Simulation summary

At the r2SCAN level, TaCu3S2Te2 (space group Cmm2, #35) shows a lowest optical phonon frequency at Γ (imaginary shown as negative) of 69.49 cm-1, a mean clamped-ion dielectric constant of 7.214 and a n_avg (long-wavelength limit, mean over directions) of 2.686.

At the PBEsol level, Zn4SSe2Te (space group R3m, #160) shows an effective mass of electrons of 0.09 m₀.